First-principles data

We ran HSE06 ΔSCF on r2SCAN+rVV10 geometries on a surface O atom (bonded to Si, and to Hf of the adsorbate; 0.3 Å below the adsorbate-free surface's top heavy atom) beside the adsorbed product of the step Hf-O-H* + SiH(NMe2)3 → Hf-O-SiH(NMe2)2* + HNMe2 (earlier: HfCl4 binds at O-H and loses Cl as HCl, then H2O replaces the grafted group's Cl with OH, releasing HCl (three times)) on α-cristobalite SiO2(101) with 4.9 single silanols per nm² (coverage 0.61 per nm²) (remark: its lab check passed, but had no case like this; the product may have lower forms) and found that its EB(O 1s) (adsorbate-free surface E_vac = 0, calibrated to one experimental line) is 536.83 eV and its O 1s BE shift from the substrate signal is -1.12 eV.
When an O atom (bonded to H and C; donating an H bond to F) of intact adsorbed acetylacetone (enol) on fluorinated (-111) facet of m-HfO2 (θ_F = 18.3 nm⁻²) (0.76 nm⁻² coverage) is calculated with HSE06 ΔSCF on r2SCAN+rVV10 geometries (remark: its lab check passed, but had no case like this; the surface is metastable, as it has a lower form; a bond of the surface opens), the EB(O 1s) (adsorbate-free surface E_vac = 0, calibrated to one experimental line) is 540.97 eV and the O 1s BE shift from the substrate signal is 3.02 eV.
We ran RPBE ΔSCF on r2SCAN+rVV10 geometries on an O atom (bonded to Mo, and to Ta of the surface; one of 2 alike) of intact adsorbed MoO2Cl2 on distorted, bare (100) slab of cubic TaN (0.65 nm⁻² coverage) (remark: its lab check passed, but had no case like this; the thin slab distorts; the surface is metastable, as it has a lower form; the slab is probably too thin, so it may be 0.4 eV off) and found that its O 1s binding energy (referenced to the Fermi level, calibrated to one measured line) is 530.13 eV.
When a surface O atom (bonded to H and Al, and to Mo of the adsorbate; donating 2 H bonds to O; 0.7 Å above the adsorbate-free surface's top heavy atom) beside intact adsorbed MoOCl4 on hydroxylated α-Al2O3(0001) (15.3 bridging OH/nm²) (0.73 nm⁻² coverage) is calculated with r2SCAN ΔSCF on r2SCAN+rVV10 geometries (remark: its lab check passed, but had no case like this; a bond of the surface opens; less sure, as electrons probably drifted into a level that the hole pulls down), the EB(O 1s) (adsorbate-free surface E_vac = 0, calibrated to one experimental line) is 535.98 eV, the O 1s BE shift from the substrate signal is 1.74 eV and the O 1s final-state shift vs. the substrate line is -0.71 eV.
When an O atom (bonded to H and C, and to Mg of the surface) of intact adsorbed HCOOH on bare MgO(100) (coverage 0.71 per nm²) is calculated with HSE06 ΔSCF on r2SCAN+rVV10 geometries (remark: at best metastable, as a reacted form is lower), the EB(O 1s) (adsorbate-free surface E_vac = 0, calibrated to one experimental line) is 537.14 eV and the O 1s BE shift from the substrate signal is 3.45 eV.
When an O atom (bonded to 3 Hf at 2.05 to 2.19 Å and 1 La at 2.55 Å; bonded to the added La; 4.2 Å into the monoclinic HfO2(001) from the electrode's outer plane) at La on Hf's site (2.8 Å into the monoclinic HfO2(001) from the electrode's outer plane) in a stack of Ti3AlC(001)/monoclinic HfO2(001)/Ti3AlC(001) is calculated with r2SCAN ΔSCF (remark: atoms' shifts narrowly missed their lab check; one small model of the interface; the stack's own moments are left out; the oxide's binding energies are probably too high), the O 1s binding energy relative to the Fermi level, calibrated to one measured line is 531.65 eV.
We ran r2SCAN ΔSCF on r2SCAN+rVV10 geometries on a surface O atom (bonded to 3 Mo, and to Si of the adsorbate; 0.3 Å above the adsorbate-free surface's top heavy atom) beside reacted SiHMe3 (split into C3H9Si (on O) and H (on Mo)) on Mo(110) slab with a p(2×1) array of O adatoms in threefold-coordinated hollows (½ monolayer) (0.89 nm⁻² coverage) (remark: its lab check passed, but had no case like this; other products may be lower) and found that its O 1s binding energy (referenced to the Fermi level, calibrated to one measured line) is 531.38 eV.
When an O atom (bonded to H and C, and to Ni of the surface) of intact adsorbed CF3COOH on bare NiSi(010), in the setting Pnma, whose b is the shortest axis (coverage 0.89 per nm²) is calculated with PBEsol ΔSCF on r2SCAN+rVV10 geometries (remark: its lab check passed, but had no case like this; the thin slab distorts; the surface is metastable, as it has a lower form; at best metastable, as a reacted form is lower), the O 1s binding energy (referenced to the Fermi level, calibrated to one measured line) is 533.20 eV.
We ran PBEsol ΔSCF on r2SCAN+rVV10 geometries on a surface O atom (bonded to 2 Zn, and to Cl of the adsorbate; 0.9 Å below the adsorbate-free surface's top heavy atom) beside reacted Cl2 (split into Cl (on Zn) and Cl (on O and Zn)) on bare amorphous InGaZnO4 (coverage 0.86 per nm²) (remark: its lab check passed, but had no case like this; one small patch, and a learned potential made the glass; other products may be lower; less sure, as electrons probably drifted into a level that the hole pulls down) and found that its EB(O 1s) (adsorbate-free surface E_vac = 0, calibrated to one experimental line) is 538.28 eV and its O 1s BE shift from the substrate signal is 2.19 eV.
When an O atom (in C2F3O2; bonded to C, and to Zr of the surface) of reacted CF3COOH (split into C2F3O2 (on Zr) and H (on O)) on hydroxylated monoclinic ZrO2(-111), with 4.5 bridging OH per nm² (coverage 0.75 per nm²) is calculated with r2SCAN ΔSCF on r2SCAN+rVV10 geometries (remark: its lab check passed, but had no case like this; other products may be lower), the EB(O 1s) (adsorbate-free surface E_vac = 0, calibrated to one experimental line) is 537.08 eV, the O 1s BE shift from the substrate signal is 2.42 eV, the initial-state contribution to the O 1s core-level shift relative to the substrate peak is 1.19 eV and the O 1s final-state shift vs. the substrate line is 1.23 eV.
When an O atom (bonded to 1 W at 1.97 Å and 2 Hf at 2.02 to 2.07 Å; 2.0 Å into the monoclinic HfO2(010) from the electrode's outer plane) in a stack of monoclinic HfO2(010) between W(110) electrodes is calculated with LAK ΔSCF on r2SCAN geometries (remark: atoms' shifts narrowly missed their lab check; one small model of the interface; the oxide's binding energies are probably too high), the O 1s binding energy relative to the Fermi level, calibrated to one measured line is 530.36 eV.
When an O atom (in Cl2MoO2; bonded to Mo) of reacted MoO2Cl2 (turned into Cl3MoO2 (with Cl from the slab, on Si)) on Cl–Si(100)(2×1) with one Si–Cl bond per dimer atom (0.85 nm⁻² coverage) is calculated with HSE06 ΔSCF on r2SCAN+rVV10 geometries (remark: its lab check passed, but had no case like this; other products may be lower; less sure, as electrons probably drifted into a level that the hole pulls down), the EB(O 1s) (adsorbate-free surface E_vac = 0, calibrated to one experimental line) is 537.03 eV.
We ran PBEsol ΔSCF on r2SCAN+rVV10 geometries on a surface O atom (bonded to Zn, and to Si of the adsorbate; 0.1 Å above the adsorbate-free surface's top heavy atom) beside the adsorbed product of the step O-H* + SiMe3(NMe2) → O-SiMe3* + HNMe2 on hydroxylated wurtzite ZnO(0001) (5.6 bridging OH/nm²) (0.92 nm⁻² coverage) (remark: its lab check passed, but had no case like this; the slab has an unscreened polarization field; the slab's own field lowers the top's lines by roughly 0.2 eV against the substrate's; the product may have lower forms) and found that its EB(O 1s) (adsorbate-free surface E_vac = 0, calibrated to one experimental line) is 533.80 eV and its O 1s BE shift from the substrate signal is 0.28 eV.
When an O atom (bonded to C, and to 2 Ru of the surface) of intact adsorbed MeCHO on clean (0001) surface of ruthenium (0.99 nm⁻² coverage) is calculated with PBEsol ΔSCF on r2SCAN+rVV10 geometries (remark: at best metastable, as a reacted form is lower), the O 1s binding energy (referenced to the Fermi level, calibrated to one measured line) is 531.15 eV.
When an O atom (in O2; bonded to O, and to Ir of the surface) of reacted O3 (split into O2 (on Ir) and O (on Ir)) on Ir(111), with a quarter layer of O in fcc hollows (2×2) (coverage 0.98 per nm²) is calculated with PBEsol ΔSCF on r2SCAN+rVV10 geometries (remark: other products may be lower), the O 1s binding energy (referenced to the Fermi level, calibrated to one measured line) is 530.89 eV.
When an O atom (bonded to C, and to Ti of the surface; O-C 1.17 Å, O-surface Ti 2.50 Å) of intact adsorbed tricarbonyl(2,3-dimethylbutadiene)ruthenium on TiN(100) (clean surface) (0.86 nm⁻² coverage) is calculated with PBEsol ΔSCF on r2SCAN+rVV10 geometries (remark: its lab check passed, but had no case like this), the O 1s binding energy (referenced to the Fermi level, calibrated to one measured line) is 533.36 eV.
We ran r2SCAN ΔSCF on HSE06 geometries on the mean line of the regular O atoms inside the amorphous SiO2 on the channel's upper face in a stack of Hf0.5Zr0.5O2/SiO2/Si(001) (remark: one small model of the interface) and found that its O 1s BE (vs. Si VBM, calibrated to one measured peak) is 532.29 eV.
When a surface O atom (bonded to H and 2 In; level with the surface's top heavy atom; one of 3 alike) of (111) facet of In2O3 in the bixbyite structure, hydroxylated to 3.4 bridging OH per nm² is calculated with r2SCAN ΔSCF on r2SCAN+rVV10 geometries, the O 1s core ionization energy (vacuum-level reference, calibrated using one measured peak) is 535.39 eV, the O 1s BE shift from the substrate signal is 1.52 eV, the initial-state contribution to the O 1s core-level shift relative to the substrate peak is 0.35 eV and the O 1s final-state shift vs. the substrate line is 1.17 eV.